{"formula": "orthorhombic ZrTaCN", "sg": "Pmm2, No. 25", "xc": "PET-OMat-S (machine-learned potential)", "VRH shear modulus G [GPa]": 144.9, "VRH-averaged elastic modulus E [GPa]": 365.9, "Poisson's ratio from the Hill-averaged bulk and shear moduli": 0.262, "longitudinal acoustic velocity (polycrystalline average) [km s⁻¹]": 6.512, "polycrystalline transverse sound velocity [km s⁻¹]": 3.696, "Debye characteristic temperature from elastic data [K]": 539.5}
{"formula": "tetragonal Cu2NiPt", "sg": "P4/mmm, No. 123", "xc": "PBEsol", "remark": "without LO-TO splitting", "maximum zone-center phonon frequency (no LO-TO splitting) [cm⁻¹]": 253}